Calculated properties

Compound  Method  Remark  Result
Ag$_2$BaGeS$_4$(100)/AlInN$_2$(110) [wurtzite (10-10)] junction  r2SCAN+rVV10  -  interface separation energy 0.974 J m-2; minimum interfacial distance 1.92 Å; interfacial dipole 0.730 eV
hexagonal C(0001)/Sb$_2$Te(0001) junction  r2SCAN+rVV10  -  interface separation energy 0.295 J m-2; minimum interfacial distance 3.81 Å; CPD 0.00460 eV
SrPd$_5$(10$\bar{1}$0)/CaO(100) junction  r2SCAN+rVV10  -  minimum interfacial distance 2.17 Å; interfacial dipole 2.06 eV
CsCl(110)/TiS$_3$(001) junction  r2SCAN+rVV10  -  interface separation energy 0.256 J m-2; minimum interfacial distance 3.49 Å; interfacial dipole -0.280 eV
SiGe (Ge fraction 0.875)/In$_{0.0625}$Al$_{0.75}$Ga$_{0.1875}$As$_{0.8125}$P$_{0.1875}$ heterostructure on GaAs(110)  HSE06 with spin–orbit coupling  -  valence-band edge of the first layer above that of the second layer 1.09 eV; calculated band gap E$_g$ of the first layer 0.764 eV; calculated band gap E$_g$ of the second layer 1.97 eV
SrBi$_2$O$_4$(100)/cubic CsPbBr$_3$(100) heterojunction, lattice match 2  r2SCAN+rVV10 with HSE06 band edges  -  valence-band edge of the film above that of the substrate -1.32 eV; conduction-band edge of the film above that of the substrate 1.19 eV
Lu$_2$WO$_6$(001)/Sr$_2$GeSe$_4$(100) heterojunction, lattice match 2  r2SCAN+rVV10 with HSE06 band edges  -  valence-band edge of the film above that of the substrate -2.84 eV; conduction-band edge of the film above that of the substrate -0.727 eV
TaB$_2$(10$\bar{1}$1)/GaPO$_4$(0001) Schottky contact  r2SCAN+rVV10 with HSE06 band edges  this method failed a lab check: a barrier's change between two metals on one substrate  Schottky barrier Φ$_n$ 2.93 eV; Schottky barrier Φ$_p$ 3.79 eV
La$_2$Zr$_2$O$_7$(110)/LiI(100) junction, lattice match 2  r2SCAN+rVV10  -  interface separation energy 0.447 J m-2; minimum interfacial distance 1.78 Å; interfacial dipole -0.560 eV
KYS$_2$(0001)/rhombohedral Al$_2$O$_3$(0001) heterojunction  r2SCAN+rVV10 with HSE06 band edges  -  valence-band edge of the film above that of the substrate 2.55 eV; conduction-band edge of the film above that of the substrate -2.39 eV
P63/mmc V2AlC(10-10) on C2/m AlWO4(20-1)  r2SCAN+rVV10 with HSE06 band edges  this method failed a lab check: a barrier's change between two metals on one substrate  Schottky barrier Φ$_n$ 0.315 eV; Schottky barrier Φ$_p$ 2.01 eV
Fd-3m TiW(110) [bcc (110)] on F-43m ZnTe(110)  r2SCAN+rVV10 with HSE06 band edges  this method failed a lab check: a barrier's change between two metals on one substrate  Schottky barrier Φ$_n$ 0.532 eV; Schottky barrier Φ$_p$ 1.50 eV
Pb(001)/Ti-terminated 211 MAX-type Ti$_2$SnC(0001) interface  r2SCAN+rVV10  -  work of interfacial separation per unit area 2.60 J m-2; W$_{adh}$ (upper limit 2 × metal surface energy) 0.933 J m-2; contact angle 0 degrees; equilibrium interface separation d$_{eq}$ 2.38 Å
Cu(111)/monoclinic HfO$_2$(10$\bar{1}$) junction  r2SCAN+rVV10  -  minimum interfacial distance 1.97 Å; interfacial dipole 0.719 eV
Se(10$\bar{1}$0)/cubic SrZrO$_3$(100) junction  r2SCAN+rVV10  -  interface separation energy 0.620 J m-2; minimum interfacial distance 1.88 Å; interfacial dipole 1.80 eV
Al3Cd on amorphous HfO2  r2SCAN with HSE06 band edges  a learned potential made the glass; doubtful  Schottky barrier Φ$_p$ 4.41 eV
Sn on GaSb(001)  r²SCAN  -  interfacial energy γ 0.138 J m-2
SrHCl(001)/Li$_3$P(10$\bar{1}$1) heterojunction  r2SCAN+rVV10 with HSE06 band edges  -  valence-band edge of the film above that of the substrate -2.96 eV; conduction-band edge of the film above that of the substrate 0.801 eV
BaTe$_2$(112)/Ge(110) junction  r2SCAN+rVV10  -  interface separation energy 1.04 J m-2; minimum interfacial distance 2.73 Å; interfacial dipole -1.32 eV
NiMnSb(111)/Sc$_2$O$_2$S(0001) junction  r2SCAN+rVV10  this method failed a lab check: work of separation  interface separation energy 0.995 J m-2
Nb$_2$AlC(0001)/CaGeN$_2$(101) junction  r2SCAN+rVV10  -  minimum interfacial distance 2.08 Å; interfacial dipole 3.10 eV
NbGe2 on Ge(110)  r²SCAN  -  interfacial energy γ 1.10 J m-2
P63/mmc LiNbO2(0001) on Fm-3m LiF(100)  r2SCAN+rVV10  -  interface separation energy 0.746 J m-2; minimum interfacial distance 1.75 Å; interfacial dipole -1.10 eV
SrCuAs(11$\bar{2}$0)/BaMg$_2$Bi$_2$(0001) heterojunction, lattice match 2  r2SCAN+rVV10 with HSE06 band edges  -  valence-band edge of the film above that of the substrate 0.0861 eV; conduction-band edge of the film above that of the substrate 0.0403 eV